DFT results

Y4N3 (Pm-3m) | HSE06 hybrid DFT | calculated band gap: 0.00 eV